compound, system, method, remark, average length of the bonds undergoing the stretching vibration [Å]
α-cristobalite SiO2(101) surface with 4.9 single silanol groups per nm², "band of the Si-O stretch of OH bonded to Si (mixed with the bend of OH bonded to Si; motion of the slab's own bonds; 8 modes per cell) at the reacting site before the step In-O-H* + HfCl4 → In-O-HfCl3* + HCl (earlier: InMe3 binds at O-H and loses Me as CH4, then H2O replaces the grafted group's Me with OH, releasing CH4 (twice)), 1.6 nm² per periodic cell", DFT (PBEsol), -, 1.634
hydrogen-covered 2×1 silicon (001) surface, "band of the Ge-B stretch of BH2 bonded to two Ge (the lower in wavenumber of 2 such; one mode per cell) at the reacting site after the step BH3(g) + H* → BH2* + H2(g) (at a surface Ge atom next to Ge), 2.4 nm² per periodic cell", DFT (PBEsol), the product may have lower forms, 2.165